First-principles data

With LAK on r2SCAN geometries, we obtain for a Ga atom (bonded to 5 O; to 4 O without the defect; 2.60 Å from the defect) at interstitial H (charge -1; as a hydroxyl; nearest metals Ga at 2.6 Å, Ga at 2.7 Å, Zn at 2.8 Å, In at 2.9 Å and In at 3.0 Å) in underdense amorphous InGaZnO4 of density 5.53 g/cm³ (remark: such values missed their lab check; a learned potential made the glass; metals trap two of the electrons, and in HSE06 such forms are almost never as stable as charge +1; includes a lasting rearrangement of the glass) a ⁷¹Ga NMR quadrupolar coupling parameter C_Q of -17.4 MHz.